amorphous InGaO_x (In/Ga = 1/2), O atom (bonded to 3 Ga; 3.95 Å from the defect) at interstitial H (charge -1; as H on metal; nearest metals In at 1.8 Å, Ga at 1.9 Å, Ga at 2.6 Å, In at 2.7 Å and Ga at 3.2 Å) by HSE06 on r2SCAN geometries (remark: such values missed their lab check; a learned potential made the glass; usually not the lowest form at this charge) => electric quadrupole coupling constant C_Q of the O-17 nucleus 6.28 MHz
amorphous multicomponent oxide with In, Ga and Zn cations in a mole ratio of 2:3:1, O atom (bonded to 1 In, 2 Ga and 1 Zn at 1.89 to 2.27 Å), quenched sample no. 8, free of defects by r2SCAN with semicore states (remark: such values missed their lab check; a learned potential made the glass) => electric quadrupole coupling constant C_Q of the O-17 nucleus 3.66 MHz
am-InGaZnO₄, O atom (bonded to 1 In and 3 Zn; 2.89 Å from the defect) at interstitial H (charge -1; as H on metal; nearest metals Zn at 1.6 Å, In at 1.9 Å, Zn at 2.5 Å, Ga at 3.5 Å and Ga at 3.5 Å) by LAK on r2SCAN geometries (remark: such values missed their lab check; a learned potential made the glass; usually not the lowest form at this charge) => electric quadrupole coupling constant C_Q of the O-17 nucleus -2.14 MHz
amorphous In-Ga-Zn oxide (In:Ga:Zn = 4:1:1), O atom (bonded to 1 In, 1 Ga and 1 Zn; 3.17 Å from the defect) at an O vacancy holding one H (charge +1; as H on metal; the missing O was bonded to 2 In, 1 Ga and 1 Zn; nearest metals Ga at 1.6 Å, Zn at 2.1 Å, In at 2.4 Å, In at 2.5 Å and Ga at 3.2 Å) by r²SCAN (remark: such values missed their lab check; a learned potential made the glass) => electric quadrupole coupling constant C_Q of the O-17 nucleus 5.21 MHz, asymmetry ηQ of the quadrupole coupling tensor 0.64
amorphous In-Ga-Zn oxide (In:Ga:Zn = 2:1:3), O atom (bonded to 3 In and 1 Zn at 2.02 to 2.39 Å), defect-free, quenched sample 5 by r2SCAN with semicore states (remark: such values missed their lab check; a learned potential made the glass) => electric quadrupole coupling constant C_Q of the O-17 nucleus 2.92 MHz
amorphous GaZnO_x (Ga/Zn = 1/5), O atom (bonded to 1 Ga and 3 Zn; 3.58 Å from the defect) at an O vacancy with one H 2.4 Å away (charge -1; as H on metal; the missing O was bonded to 4 Zn; the metals nearest to the vacant site are Zn at 1.6 Å, Zn at 1.6 Å, Zn at 1.8 Å, Zn at 2.3 Å and Zn at 3.2 Å) by LAK on r2SCAN geometries (remark: such values missed their lab check; a learned potential made the glass; the structure isn't a minimum in HSE06; it may ionize in a larger cell; metals trap two of the electrons, and in HSE06 such forms are almost never as stable as charge +1) => electric quadrupole coupling constant C_Q of the O-17 nucleus -2.44 MHz
amorphous In-Ga oxide (In:Ga = 2:1), O atom (bonded to 3 In and 1 Ga; 3.25 Å from the defect) at an O vacancy (charge 0; the missing O was bonded to 2 In and 2 Ga; nearest metals In at 1.8 Å, Ga at 1.8 Å, In at 2.1 Å, Ga at 2.3 Å and Ga at 3.7 Å) by r²SCAN (remark: such values missed their lab check; a learned potential made the glass) => electric quadrupole coupling constant C_Q of the O-17 nucleus 2.43 MHz, asymmetry ηQ of the quadrupole coupling tensor 0.56
amorphous In-Zn oxide (In:Zn = 1:5), O atom (bonded to 2 In and 2 Zn; 2.87 Å from the defect) at an O vacancy holding one H (charge -1; as H on metal; the missing O was bonded to 2 In and 2 Zn; nearest metals Zn at 1.8 Å, In at 2.3 Å, In at 2.4 Å, Zn at 2.7 Å and Zn at 3.6 Å) by LAK on r2SCAN geometries (remark: such values missed their lab check; a learned potential made the glass; it may ionize in a larger cell; metals trap two of the electrons, and in HSE06 such forms are almost never as stable as charge +1) => electric quadrupole coupling constant C_Q of the O-17 nucleus 2.46 MHz
amorphous InZnO_x (In/Zn = 1/2), O atom (bonded to 1 In and 3 Zn at 1.93 to 2.22 Å), quenched sample no. 3, free of defects by LAK on r2SCAN geometries (remark: such values missed their lab check; a learned potential made the glass) => electric quadrupole coupling constant C_Q of the O-17 nucleus -1.61 MHz
am-Ga₂O₃, O atom (bonded to 3 Ga; 2.83 Å from the defect) at an O vacancy holding one H (charge -1; as H on metal; the missing O was bonded to 3 Ga; nearest metals Ga at 2.0 Å, Ga at 2.0 Å, Ga at 2.6 Å, Ga at 2.7 Å and Ga at 3.0 Å) by LAK on r2SCAN geometries (remark: such values missed their lab check; a learned potential made the glass; metals trap two of the electrons) => electric quadrupole coupling constant C_Q of the O-17 nucleus 4.84 MHz
amorphous GaZnO_x (Ga/Zn = 2/1), O atom (bonded to 2 Ga and 1 Zn at 1.84 to 2.07 Å) (the higher in coupling of 2 such), quenched sample no. 5, free of defects by LAK on r2SCAN geometries (remark: such values missed their lab check; a learned potential made the glass) => electric quadrupole coupling constant C_Q of the O-17 nucleus 5.05 MHz
amorphous InZnO_x (In/Zn = 5/1), O atom (bonded to 3 In and 1 Zn; 3.43 Å from the defect) at an O vacancy holding one H (charge +1; as H on metal; the missing O was bonded to 3 In; nearest metals In at 2.0 Å, In at 2.0 Å, In at 2.2 Å, Zn at 3.3 Å and In at 3.6 Å) by r²SCAN (remark: such values missed their lab check; a learned potential made the glass) => electric quadrupole coupling constant C_Q of the O-17 nucleus 2.32 MHz, asymmetry ηQ of the quadrupole coupling tensor 0.57
amorphous multicomponent oxide with In, Ga and Zn cations in a mole ratio of 1:2:1, O atom (bonded to 2 Ga and 2 Zn; 2.89 Å from the defect) at interstitial H (charge +1; as a hydroxyl; nearest metals Zn at 2.4 Å, Ga at 2.5 Å, In at 2.7 Å, Zn at 2.8 Å and Zn at 2.9 Å) by r²SCAN (remark: such values missed their lab check; a learned potential made the glass) => electric quadrupole coupling constant C_Q of the O-17 nucleus 3.09 MHz, asymmetry ηQ of the quadrupole coupling tensor 0.62
amorphous GaZnO_x (Ga/Zn = 1/1), O atom (bonded to 2 Ga and 1 Zn; 2.72 Å from the defect) at an O vacancy holding one H (charge -1; as H on metal; the missing O was bonded to 2 Ga and 2 Zn; nearest metals Ga at 1.1 Å, Ga at 1.7 Å, Zn at 2.3 Å, Zn at 2.4 Å and Zn at 3.5 Å) by r²SCAN (remark: such values missed their lab check; a learned potential made the glass; metals trap two of the electrons) => electric quadrupole coupling constant C_Q of the O-17 nucleus 5.70 MHz, asymmetry ηQ of the quadrupole coupling tensor 0.11
amorphous multicomponent oxide with In, Ga and Zn cations in a mole ratio of 1:3:2, O atom (bonded to 2 In, 1 Ga and 1 Zn; to 2 In and 1 Ga without the defect; 3.21 Å from the defect) at interstitial H (charge +1; as a hydroxyl; nearest metals Ga at 2.4 Å, Ga at 2.5 Å, Ga at 2.5 Å, Zn at 2.6 Å and In at 3.1 Å) by LAK on r2SCAN geometries (remark: such values missed their lab check; a learned potential made the glass) => electric quadrupole coupling constant C_Q of the O-17 nucleus 3.25 MHz
amorphous multicomponent oxide with In, Ga and Zn cations in a mole ratio of 1:1:2, O atom (bonded to 1 In, 2 Ga and 1 Zn; 3.74 Å from the defect) at an O vacancy holding one H (charge -1; as H on metal; the missing O was bonded to 1 In, 1 Ga and 2 Zn; nearest metals In at 1.6 Å, Ga at 1.6 Å, Zn at 2.5 Å, Ga at 2.9 Å and Zn at 2.9 Å) by LAK on r2SCAN geometries (remark: such values missed their lab check; a learned potential made the glass; metals trap two of the electrons, and in HSE06 such forms are almost never as stable as charge +1) => electric quadrupole coupling constant C_Q of the O-17 nucleus 2.23 MHz